DFT results

trinickel silicide (#221), Pt diffusion via vacancies, Ni-substitutional, in a pair with V_Ni, rich limits at Δμi = 0 or zero vacancy formation energy, whichever is reached first, without other compounds | DFT-r2SCAN (remark: this method missed its lab check; an upper bound; diffusion in real samples may be far faster) | diffusion activation energy at the equilibrium vacancy concentration under Ni-rich conditions 2.57 eV | diffusion activation energy at the equilibrium vacancy concentration under Si-rich conditions 1.99 eV